Simulation summary

GaAs (F-43m) with Hf replacing 1.56% of the Ga atoms (3.4×10²⁰ cm⁻³), periodic dopants in charge state q = 0, undoped lattice parameters from r2SCAN, w/o SOC by TASK on r2SCAN geometries (remark: not checked against measurements) -> calculated centroid of the majority-spin Hf d-derived in-gap level, measured from the valence band maximum 1.59 eV, calculated bottom of the majority-spin Hf d level in the gap, above the valence band edge 1.47 eV, calculated upper edge of the majority-spin Hf d in-gap level relative to the VBM 1.69 eV, filling of the majority-spin Hf d level in the gap 48 %, share on Hf of the majority-spin Hf d level in the gap 64 %